r²SCAN+D3(BJ) gives a neutral S vacancy (next to 2 Sn and 1 Ti) in TiSn2PtS8 (space group P2/m) (24-atom cell, from the pure elements) a formation energy E_f of 1.78 eV.
HSE06 hybrid DFT gives neutral hydrogen at an interstitial site in Ti₂ZrHfN₄ (space group R-3m) (32-atom simulation cell, with respect to the elemental phases) (remark: doubtful: it includes the strain energy of another functional's geometry) a formation energy E_f of 1.79 eV.
r2SCAN meta-GGA gives a neutral copper vacancy defect in CuPd₇ (space group Fm-3m) (32-atom supercell, Pd-rich conditions) (remark: doubtful) a formation energy E_f of 1.04 eV.
DFT (PBEsol) predicts that a neutral carbon vacancy defect (next to 6 Nb) in Nb₃TiC₂Sn₂ (space group P3m1) (32-atom simulation cell, with respect to the elemental phases) (remark: doubtful) has a formation energy E_f of 2.18 eV.
DFT (PBEsol) predicts that a neutral palladium vacancy defect (site 2 of 4) in Pd₉ZrHf₂ (space group P4/mmm) (24-atom simulation cell, with respect to the elemental phases) has a formation energy E_f of 2.49 eV.
HSE06 hybrid DFT predicts that a neutral gallium vacancy defect in AlGaHgS₃Se (space group P1) (35-atom simulation cell, with respect to the elemental phases) (remark: doubtful: it includes the strain energy of another functional's geometry) has a formation energy E_f of 4.90 eV.
DFT-LDA gives a neutral sulfur antisite on the selenium site (site 2 of 4) in Pt₂TaS₂Se₄ (space group P3m1) (36-atom simulation cell, with respect to the elemental phases) (remark: doubtful: it includes the strain energy of another functional's geometry) a formation energy E_f of -0.43 eV.
DFT (PBEsol) predicts that a neutral selenium vacancy defect (next to 3 Hf) in a sheet of TaHf₂Se₆ (27-atom simulation cell, with respect to the elemental phases) has a formation energy E_f of 2.88 eV.
HSE06 hybrid DFT gives a neutral scandium interstitial in Sc₄Sb₃Se (space group Cmmm) (32-atom simulation cell, with respect to the elemental phases) (remark: doubtful: it includes the strain energy of another functional's geometry) a formation energy E_f of 2.96 eV.
DFT (PBEsol) gives a neutral H vacancy in Rb2KTeH (space group P4/mmm) (40-atom cell, from the pure elements) a formation energy E_f of 1.14 eV.
r2SCAN meta-GGA gives a neutral aluminum vacancy defect in Sn₂AlHf₅ (space group C2/c) (32-atom simulation cell, with respect to the elemental phases) a formation energy E_f of 3.89 eV.
vdW-DF-C09 gives a neutral palladium vacancy defect in AuPd₃P₈ (space group R-3) (24-atom simulation cell, with respect to the elemental phases) (remark: doubtful: it includes the strain energy of another functional's geometry) a formation energy E_f of 3.93 eV.
HSE06 hybrid DFT gives a neutral rhodium vacancy defect (site 3 of 3) in Rh₅Sr₂Ge₄ (space group Fmmm) (33-atom simulation cell, with respect to the elemental phases) (remark: doubtful: it includes the strain energy of another functional's geometry) a formation energy E_f of 1.93 eV.
r2SCAN meta-GGA predicts that a neutral S vacancy (next to 4 Zn) in HgZn4S2Te3 (space group Cm) (30-atom cell, from the pure elements) has a formation energy E_f of 3.70 eV.
HSE06 hybrid DFT predicts that neutral helium at an interstitial site in TlMgO₆I (space group P312) (27-atom simulation cell, with respect to the elemental phases) (remark: doubtful: it includes the strain energy of another functional's geometry) has a formation energy E_f of 0.80 eV.
HSE06 hybrid DFT predicts that a neutral palladium antisite on the copper site (5-fold site) in Cu₃PdLa₂Ge₄ (space group P-4m2) (30-atom simulation cell, with respect to the elemental phases) (remark: doubtful: it includes the strain energy of another functional's geometry) has a formation energy E_f of -1.04 eV.
r²SCAN+D4 gives a neutral Ga-on-In antisite in CdInGaSe2Te2 (space group C2) (35-atom cell, from the pure elements) a formation energy E_f of 0.11 eV.
r2SCAN meta-GGA gives a neutral aluminum vacancy defect (site 2 of 5) in Al₁₀Cu₂Pt₃ (space group C2/m) (45-atom simulation cell, with respect to the elemental phases) a formation energy E_f of 2.31 eV.
DFT-LDA gives a neutral indium vacancy defect in indium nitride (36-atom supercell, In-rich conditions) (remark: doubtful: it includes the strain energy of another functional's geometry) a formation energy E_f of 6.81 eV.
r2SCAN meta-GGA predicts that neutral oxygen at an interstitial site in Ga₅InP₃As₃ (space group Pmm2) (24-atom simulation cell, with respect to the elemental phases) has a formation energy E_f of -1.36 eV.
vdW-DF-cx gives neutral argon at an interstitial site in MoMgF₆ (space group R-3) (32-atom simulation cell, with respect to the elemental phases) (remark: doubtful: it includes the strain energy of another functional's geometry) a formation energy E_f of 0.82 eV.
r²SCAN+D3(BJ) predicts that a neutral aluminum antisite on the boron site (next to 1 P) in Al₃B₂P₃As₂ (space group R3m) (70-atom simulation cell, with respect to the elemental phases) (remark: doubtful: it includes the strain energy of another functional's geometry) has a formation energy E_f of -1.24 eV.
r2SCAN meta-GGA gives a neutral Ta interstitial in Ta4V2C3 (space group P3m1) (36-atom cell, from the pure elements) a formation energy E_f of 10.61 eV.
DFT (PBEsol) gives a neutral silver vacancy defect (site 3 of 3) in Ag₄Ba₂SbAs₃ (space group P-4m2) (30-atom simulation cell, with respect to the elemental phases) a formation energy E_f of 0.41 eV.